Computed values

| compound | symmetry | system | functional | remark | result |
|---|---|---|---|---|---|
| tetragonal CrFeHgZn | P4mm, tetragonal | - | DFT (PBEsol) | not the ground state | net magnetic moment 1.39 μB/atom |
| monoclinic SnSi7Ge8 | Cm, monoclinic | -1.2% (100) biaxial strain | GFN1-xTB (tight binding) | - | calculated smallest direct gap 0.474 eV |
| NbW | Cmmm | - | DFT (PBEsol) | - | volume 16.4 Å³/atom |
| monoclinic MgCdZn2Te4 | Pm, monoclinic | - | DFT (PBE) | - | density 5.019 g/cm³; mean distance to the nearest neighbour 2.715 Å; lattice constant a 7.412 Å; lattice constant b 4.482 Å; lattice constant c 7.747 Å; β of the conventional cell 90.01 ° |